Simulation summary

Compound; System; Theory; Remark; Saddle-point energy relative to the isolated reactants [eV]; Transition-state energy relative to the adsorbed state [eV]
clean molybdenum (110) surface; "reaction [C4H7O]* + Ru(EtCp)2 → EtCp* + [C4H7O]Ru(EtCp)* (Ru(EtCp)2 = bis(ethylcyclopentadienyl)ruthenium) at a full inhibitor layer of butanal (bound by butanal → C4H7O* + ½ H2; 5.9 per nm²), less one molecule per cell,, simulation cell cross-section 1.54 nm²"; optB88-vdW//r²SCAN+rVV10; "not checked against measurements; from a constrained structure, not a true saddle"; 5.39; 6.29
amorphous Al2O3 surface bearing 7.2 OH groups per nm²; "reaction [C11H19O2]* + MoO2Cl2 → Cl* + [C11H19O2]MoO2Cl* at a full inhibitor layer of 2,2,6,6-tetramethyl-3,5-heptanedione (enol) (bound by Hthd + OH* → C11H19O2* + H2O; 1.8 per nm²), less one molecule per cell,, simulation cell cross-section 1.11 nm²"; optB88-vdW//r²SCAN+rVV10; "not checked against measurements; one patch of a glass that a learned potential made; the slab has a lower form"; -0.34; 1.37